DFT results

Ru(0001), with a full layer of H in fcc hollows, N atom (bonded to O, and to 3 Ru of the surface) of intact adsorbed NO, coverage 0.99 per nm² by PBEsol ΔSCF on r²SCAN+rVV10 geometries (remark: not checked against measurements; a bond of the surface opens) → N 1s BE shift from N with 3 bonded H neighbors in NH3 vapor (WF of the adsorbate-free surface added) -0.33 eV
aluminum nitride (AlN), C_Al, charge -1, atom: N with 1 C at 1.59 Å and 3 Al at 1.91 to 1.93 Å, 1.6 Å from the defect by HSE06 ΔSCF on r²SCAN geometries (remark: such values missed their lab check) → change in nitrogen 1s binding energy from its perfect-crystal value 0.13 eV